Simulation summary

| Formula | Space group | Theory | Electron band mass [m_e] |
|---|---|---|---|
| FH<sub>6</sub>NO<sub>2</sub> | Pnma | r²SCAN+rVV10 | 1.90 |
| C<sub>16</sub>H<sub>13</sub>FO<sub>2</sub>S | P-1 | r²SCAN+rVV10 | 13.00 |
| Na2NdPmTe4 | P2/m | r²SCAN+rVV10 | 0.45 |
| NbO<sub>4</sub>Y | C2/m | r2SCAN meta-GGA | 1.30 |
| CrNbO<sub>6</sub>V | P4<sub>2</sub>nm | r²SCAN+U | 1.60 |
| Br<sub>6</sub>CaCsU | P-31c | r²SCAN+U | 10.00 |
| Ag<sub>2</sub>BaBr<sub>8</sub>Np | P-1 | r²SCAN+rVV10 | 19.00 |
| CuGd<sub>2</sub>KMo<sub>4</sub>O<sub>16</sub> | C2/c | r2SCAN meta-GGA | 4.60 |
| Cl<sub>8</sub>Fe<sub>2</sub>NaRb<sub>3</sub> | C2/m | r²SCAN+U+rVV10 | 25.00 |
| Ce<sub>2</sub>LaNa<sub>3</sub>Se<sub>6</sub> | C2/m | r²SCAN+rVV10 | 6.90 |
| C<sub>17</sub>H<sub>14</sub>O<sub>3</sub>S<sub>2</sub> | P-1 | r²SCAN+rVV10 | 6.00 |
| CrGa3 | P42/mnm | r2SCAN meta-GGA | 0.54 |
| B<sub>2</sub>O<sub>6</sub>PbZr | R-3c | r2SCAN meta-GGA | 2.00 |
| CoInS<sub>3</sub>Ti | P2<sub>1</sub>/m | r2SCAN meta-GGA | 1.90 |
| Li4DySc3Se8 | R-3m | r2SCAN meta-GGA | 0.67 |
| Ba2MgSi2O7 | P-421m | r2SCAN meta-GGA | 0.50 |